[DFT-PBEsol] TiMoGa (I4mm), Al_Ga, 1/9 substitution: substitutional energy = 0.16 eV
[r2SCAN+SOC] Cu2In2S3Te (C2), Pb_Cu, 1/8 substitution (remark: doubtful: it includes the strain energy of another functional's geometry): substitutional energy = 1.33 eV
[DFT-r2SCAN] BaMg6Al2 (P4/mmm), Cd substituting for Mg (12-fold site), 1 in 48: substitutional energy = -0.37 eV
[PET-OMAD-S (machine-learned potential)] La6PtSe5 (C2/m), Sr_La (site 1 of 2), 1/18 substitution: substitutional energy = 0.05 eV
[DFT-PBEsol] Pt9CuZn2 (P4/mmm), Ga substituting for Zn, 1 in 8: substitutional energy = -0.34 eV
[DFT-PBEsol] Sr2Ag3ZnAl4 (C222), Mg_Ag (4-fold site), 1/9 substitution: substitutional energy = 0.45 eV
[DFT-PBEsol] CdSiP2 chalcopyrite, Ni_Si, 1/8 substitution: substitutional energy = 1.73 eV
[DFT-PBEsol] Ge3Si5 (P-4m2), Al substituting for Si (next to 2 Ge and 2 Si), 1 in 20: substitutional energy = 0.63 eV
[DFT (LDA)] CoNi3Ge2Si2 (Amm2), Pt_Co, 1/4 substitution (remark: doubtful: it includes the strain energy of another functional's geometry): substitutional energy = 0.02 eV
[PET-MAD-S 1.6 (machine-learned potential)] SrLa2Ag2Al7 (C2/m), Pb_Ag, 1/6 substitution: substitutional energy = 0.87 eV
[SevenNet-l3i5 (machine-learned potential)] SrLaRu2Ge2 (P4mm), Ba_La, 1/4 substitution: substitutional energy = 0.64 eV
[DFT-HSE06] Zr4CuP (P4/mcc), C substituting for P, 1 in 4: substitutional energy = 3.31 eV
[MACE-MPA-0 (machine-learned potential)] SnSi3Ge4 (Fmm2), Bi substituting for Sn, 1 in 4: substitutional energy = 0.58 eV
[DFT (LDA)] YSc2AlN4 (Cmmm), Si_N (next to 1 Al, 4 Sc and 1 Y), 1/16 substitution (remark: doubtful: it includes the strain energy of another functional's geometry): substitutional energy = 7.24 eV
[rVV10] Sn4Ge4S3Se5 (Pm), N_S (site 2 of 3), 1/6 substitution: substitutional energy = 2.49 eV
[DFT-r2SCAN] Mg2Ir5AlB2 (P4/mbm), Pt_Ir (4-fold site), 1/20 substitution: substitutional energy = 0.01 eV
[TM] L12 TiPd3, vanadium dopant on a titanium site, 1/8 substitution (remark: doubtful: it includes the strain energy of another functional's geometry): substitutional energy = 1.43 eV
[DFT-PBEsol] HfTi2VO8 (Cm), N_O (site 2 of 8), 1/32 substitution: substitutional energy = 3.76 eV
[DFT-PBEsol] HfPt3Pd4 (C2/m), Ta_Hf, 1/4 substitution (remark: doubtful: it relaxed to a cell whose proportions differ from the given one's by over 8%): substitutional energy = 1.09 eV
[PET-OMat-S (machine-learned potential)] L12 Ni3Sn, Be_Ni, 1/24 substitution: substitutional energy = 0.22 eV
[DFT-r2SCAN] Y6In2C (Fm-3m), P_C, 1/4 substitution: substitutional energy = -0.61 eV
[DFT-HSE06] CaV2O5 (P21/m), P_O (next to 3 V), 1/20 substitution: substitutional energy = 6.89 eV
[DFT (LDA)] InGa2AlSe4 (P3m1), Zn_Al (next to 1 In and 3 Se), 1/6 substitution (remark: doubtful: it includes the strain energy of another functional's geometry): substitutional energy = 0.77 eV
[rVV10] La2GeI2 (R-3m), As substituting for Ge, 1 in 7 (remark: doubtful): substitutional energy = -1.65 eV